First-principles data

We ran r²SCAN on tetragonal Mg4ZnSe5 [#87] and found that its formation energy is -1.27 eV/atom. We ran PBEsol on SrPbAlNbO6 [F-43m] (remark: doubtful: the cell and its end members may not have kept one structure) and found that its energy of mixing from Sr2AlNbO6 and Pb2AlNbO6 in the Fm-3m structure is -0.862 meV/atom. When trigonal Au9InSb2 [#164] is calculated with r2SCAN+rVV10 (remark: doubtful), the density of states within about 0.4 eV of the Fermi level is 0.300 states/eV per atom. We ran SCAN on rhombohedral SrCaPBr [#160] (on the lattice of SrCaAsBr) and found that its theoretical band gap is 2.05 eV. When trigonal InAl3P3Sb [#156] is calculated with LDA, the theoretical band gap is 0.38 eV. When monoclinic CuYO2 [#12] is calculated with HSE06, the volume is 15.3 Å³/atom. We ran HSE06 on ScPtPd2 [P4/mmm] (at 10 GPa) (remark: without LO-TO splitting) and found that its highest zone-center phonon is 236 cm-1. We ran PBEsol on TiNbIn2 [P4/mmm] and found that its formation energy is -0.12 eV/atom. We ran r²SCAN on cubic AuCoP [#216] and found that its lowest optical phonon at the zone centre (negative if imaginary) is 153.6 cm⁻¹. When orthorhombic Y2NiAg [#38] (+2.25% shear strain between [001] and [100]) is calculated with MACE-MPA-0 (machine-learned potential), the energy relative to the unstrained cell is 1.164 meV/atom and the shear stress is 0.732 GPa. We ran r2SCAN+D3(BJ)-ATM on orthorhombic RbIn2 [#74] and found that its formation energy is -0.24 eV/atom. When tetragonal Co8Al3C [#89] (on the lattice of W8Al3C) is calculated with r²SCAN, the theoretical band gap is 0.00 eV. We ran HSE06 on tetragonal Pd5AgTe [#123] and found that its bulk modulus is 135 GPa. When rhombohedral KNbSe3 [#148] is calculated with PBEsol, the hole mass (harmonic mean over directions) is 0.484 m_e, the shear modulus (Hill average) is 10.12 GPa, the Young's modulus (Hill average) is 26.21 GPa, the elastic constant C11 is 59.58 GPa and the elastic constant C12 is 29.92 GPa. When triclinic Sc2SnSi3O11 [#1] is calculated with rVV10, the electron effective mass is 0.78 m_e. When tetragonal Ti2FeIr2PdAl2 [#115] (+1% biaxial strain in the (001) plane) is calculated with PBEsol, the volume is 13.8 Å³/atom. We ran MACE-MPA-0 (machine-learned potential) on orthorhombic CoNiGaHg [#47] (remark: doubtful: it relaxed to a cell whose proportions differ from the given one's by over 8%) and found that its highest zone-centre vibration of the computed cell is 240.7 cm⁻¹ and its energy of mixing from CoNiGa2 and CoNiHg2 in the P4/mmm structure is 77.92 meV/atom. We ran EAM (force field) on tetragonal MgZr3 [#139] (+1.5% biaxial strain in the (001) plane, other dimensions held) and found that its energy relative to the unstrained cell is 7.085 meV/atom and its mean in-plane stress, positive in tension is 3.155 GPa. When trigonal Hf2PtS5Se [#156] (+1% uniaxial strain along [1-100]) is calculated with PET-MAD-S 1.6+D3(BJ) (machine-learned potential) (remark: without LO-TO splitting), the highest zone-center phonon is 337 cm-1. When rhombohedral MgInAlO4 [#160] (+3% uniaxial strain along [0001]) is calculated with PBEsol, the volume is 11.3 Å³/atom. We ran r²SCAN on orthorhombic Hf3MoCN3 [#38] and found that its volume is 11.5 Å³/atom. When monoclinic PNO [#9] (+1% biaxial strain in the (001) plane) is calculated with PBEsol, the energy relative to the unstrained cell is 0.466 meV/atom and the mean in-plane stress, positive in tension is 0.730 GPa. When Mn2OSe [I-42d] is calculated with r²SCAN (remark: not the ground state), the largest spin moment on one atom is 4.232 μB. When monoclinic Sc2Si2O7 [#14] (on the lattice of Y2Si2O7) is calculated with r2SCAN+D3(BJ), the mean electronic relative permittivity is 3.314 and the long-wavelength refractive index (mean over directions) is 1.821. When unstrained Sc2Si2O7 (thortveitite, C2/m) is measured, the refractive index is 1.809 (single crystal, at 589 nm, greatest principal value). When K3YV2O8 [P-3m1] (on the lattice of K3ScV2O8) is calculated with HSE06, the theoretical smallest direct gap is 5.226 eV. When NbRhSn half-Heusler is calculated with PBEsol on HSE06 bands + spin-orbit coupling, the electron mobility at 300 K (mean over directions) is 712.1 cm²/(V s), the electron mobility at 300 K (along the stress) is 712.1 cm²/(V s), the electron mobility at 300 K (across the stress, on average) is 712.1 cm²/(V s), the hole mobility at 300 K (mean over directions) is 176.2 cm²/(V s), the hole mobility at 300 K (along the stress) is 176.2 cm²/(V s) and the hole mobility at 300 K (across the stress, on average) is 176.2 cm²/(V s). When tetragonal AgAuAl2Se4 [#82] (on the lattice of AgAuGa2Se4) is calculated with r²SCAN, the theoretical band gap is 1.11 eV. We ran PBE0+SOC on rhombohedral Ag3NO3S [#161] and found that its elastic constant C44 is 15.73 GPa, its highest zone-centre vibration of the computed cell is 1072 cm⁻¹, its Poisson's ratio (Hill average) is 0.313, its longitudinal speed of sound in a polycrystal is 2.681 km/s, its transverse speed of sound in a polycrystal is 1.400 km/s and its elastic Debye temperature is 189.4 K. We ran PBEsol on tetragonal Pt3Cu [#139] and found that its formation energy is -0.07 eV/atom. We ran LDA on Li2Ag2SeTe [P-6m2] (remark: doubtful: it relaxed to a cell whose proportions differ from the given one's by over 8%) and found that its volume is 19.3 Å³/atom. We ran LDA on trigonal Sb3GaP4 [#156] (remark: doubtful: it relaxed to a cell whose proportions differ from the given one's by over 8%; without LO-TO splitting) and found that its highest zone-center phonon is 401 cm-1. When Al4S4TeSe [Cm] (-4.5% biaxial strain in the (100) plane, other dimensions held) is calculated with HSE06+D3(BJ), the lowest optical phonon at the zone centre (negative if imaginary) is 62.24 cm⁻¹.